DSH gives a substitutional silicon impurity at the nitrogen site (SiN) (site 1 of 3) in InGa3Al2N6 (C2) (substituted fraction x = 1/18) a calculated gap between filled and empty levels of 1.593 eV, a net spin moment of the cell of 1 μB and a largest spin moment on one atom of 0.219 μB.

SCAN predicts that neutral lead on the tin site (PbSn) in PbSnSeTe (P2/m) (32-atom supercell) (remark: doubtful: the cells may differ in a second way, such as a distortion that only some of them made, so their differences needn't come from the stated change) has a calculated gap between filled and empty levels of 0.107 eV.

HSE06 hybrid DFT gives K3Cd3OCl8 (P1) (close pair) a calculated gap between filled and empty levels of 2.065 eV, a net spin moment of the cell of 2 μB and a largest spin moment on one atom of 1.013 μB.

HSE06 hybrid DFT predicts that neutral tin on the zirconium site (SnZr) in ZrRu2Sn (P4/mmm) (32-atom supercell) has a calculated gap between filled and empty levels of 0.043 eV.

SOGGA gives Ag4Hg3Sn2Se9 (P1) a calculated gap between filled and empty levels of 0.000 eV.

DSH gives N substituting for O (site 2 of 3) in Bi3GaO6 (P21/c) (1 in 24) a calculated gap between filled and empty levels of 2.066 eV, a net spin moment of the cell of 1 μB and a largest spin moment on one atom of 0.592 μB.

r2SCAN meta-GGA gives a substitutional aluminum impurity at the zinc site (AlZn) (site 2 of 5) in MgZn5Te6 (P3m1) (substituted fraction x = 1/15) a calculated gap between filled and empty levels of 0.000 eV.

HSE06 hybrid DFT gives a substitutional germanium impurity at the selenium site (GeSe) in stannite copper zinc tin selenide (substituted fraction x = 1/16) a calculated gap between filled and empty levels of 0.000 eV.

r2SCAN+D3(BJ) predicts that a substitutional lithium impurity at the platinum site (LiPt) in 1T-platinum disulphide (substituted fraction x = 1/9) has a calculated gap between filled and empty levels of 0.000 eV.

MS0 predicts that S substituting for P (site 2 of 2) in In8N3P2As3 (Pm) (1 in 4) has a calculated gap between filled and empty levels of 0.000 eV.

optPBE-vdW gives a substitutional carbon impurity at the silicon site (CSi) in Ge5Si (P31m) (substituted fraction x = 1/6) a calculated gap between filled and empty levels of 0.000 eV.

HSE03 predicts that a substitutional zirconium impurity at the ruthenium site (ZrRu) in B20 RuGe (substituted fraction x = 1/16) has a calculated gap between filled and empty levels of 0.000 eV.

HSE06 hybrid DFT predicts that Hg4Zn2Se3Te3 (Pm) has a calculated gap between filled and empty levels of 0.000 eV.

HSE06 hybrid DFT predicts that neutral indium on the arsenic site (InAs) in In2GaAsSb2 (P-4m2) (24-atom supercell) has a calculated gap between filled and empty levels of 0.000 eV.

DFT (PBEsol) predicts that a neutral S vacancy (next to 2 Ag, 1 Cr and 2 Ti) in AgCrTiS4 (P2) (28-atom cell) has a calculated gap between filled and empty levels of 0.000 eV.

SCAN+rVV10 gives Cd2Zn2S3Te (P3m1) a calculated gap between filled and empty levels of 0.000 eV.

HSE06 hybrid DFT gives Fe substituting for Mg in MgTa2O6 (P42/mnm) (1 in 4) a calculated gap between filled and empty levels of 2.516 eV, a net spin moment of the cell of 4 μB and a largest spin moment on one atom of 3.603 μB.

r2SCAN+SOC gives Zn substituting for Cu in stannite Cu2HgSiTe4 (I-42m) (1 in 8) a calculated gap between filled and empty levels of 0.000 eV.

optB88-vdW predicts that YSc4N5 (R-3m) has a calculated gap between filled and empty levels of 0.021 eV.

DFT (PBEsol) gives a substitutional aluminum impurity at the zinc site (AlZn) in Rb2ZnAsH (P21/m) (substituted fraction x = 1/6) a calculated gap between filled and empty levels of 0.406 eV.

HSE06 hybrid DFT gives a neutral oxygen self-interstitial (O_i) in CsAgO (I4/mmm) (36-atom supercell) a calculated gap between filled and empty levels of 1.495 eV.

HSE06 hybrid DFT predicts that Ti substituting for Gd in M-type GdTaO4 (C2/c) (1 in 4) has a calculated gap between filled and empty levels of 2.732 eV, a net spin moment of the cell of 22 μB and a largest spin moment on one atom of 6.842 μB.

optB88-vdW predicts that a substitutional vanadium impurity at the germanium site in thortveitite-type scandium digermanate (C2/m) (with 25% vanadium) has a calculated gap between filled and empty levels of 0.057 eV.

HSE06 hybrid DFT predicts that a substitutional barium impurity at the cesium site (BaCs) in Cs2AgAuTe2 (P-6m2) (substituted fraction x = 1/8) has a calculated gap between filled and empty levels of 0.000 eV.

HSE06 hybrid DFT predicts that a substitutional bismuth impurity at the tin site (BiSn) in Pb2SnSSe2 (P-3m1) (substituted fraction x = 1/4) has a calculated gap between filled and empty levels of 0.000 eV.

BLYP+D3(BJ) gives a neutral Al interstitial in GaAl5P5As (Pm) (24-atom cell) a calculated gap between filled and empty levels of 0.000 eV.

DD-RSH-CAM predicts that Sr2AlBiO6 (P21/c) has a calculated gap between filled and empty levels of 3.834 eV.

N12 predicts that a substitutional nitrogen impurity at the oxygen site (NO) (site 2 of 4) in Ba2Sc2O5 (C2/c) (substituted fraction x = 1/20) has a calculated gap between filled and empty levels of 0.642 eV.

r2SCAN+D3(BJ)-ATM predicts that Ag substituting for Hg in Cu2HgO4 (I41/a) (1 in 4) has a calculated gap between filled and empty levels of 0.000 eV.

GW (G0W0 from r2SCAN) gives a neutral missing oxygen atom (VO) (2-fold site) in thallium aluminum molybdate (P-3m1) (36-atom supercell) a calculated gap between filled and empty levels of 3.634 eV.

DFT (PBEsol) gives a substitutional germanium impurity at the cobalt site (GeCo) in Cr2CoGaO6 (R3) (substituted fraction x = 1/4) a calculated gap between filled and empty levels of 0.000 eV.

DFT (PBEsol) predicts that a neutral missing oxygen atom (VO) (site 3 of 3) in K6Fe2O5 (Cm) (26-atom supercell) has a calculated gap between filled and empty levels of 0.177 eV.